DFT results

neutral aqueous hydrolysis of MoO2(OH)–OMoO2OH (a cluster mimicking MoO3) at the Mo–O bond, extra explicit H2O: 2, medium: pure water, reaction: hydrolysis | r2SCAN-D4/SMD//B3LYP-D4 (remark: this method missed its lab check; the change with temperature is unreliable; the metal has fewer neighbors than in many solids, so may react far more easily than its film; the metal may hold too few waters; ωB97M-V's barriers on metals are below measured ones; forms with a further bridge, which can be much lower, were left out) | common logarithm of the transition-state theory (TST) rate per bond per second in pure water at 80 °C 7.7 | common logarithm of the transition-state theory (TST) rate per bond per second in pure water at 160 °C 7.5